## LaLuCu2O6 (R32), at 8 GPa
DFT-r2SCAN results
volume: 10.6 Å³ per atom

## La2Cu3ZnSn4 (P-4m2)
PET-OMat-S (machine-learned potential) results
formation energy: -0.48 eV per atom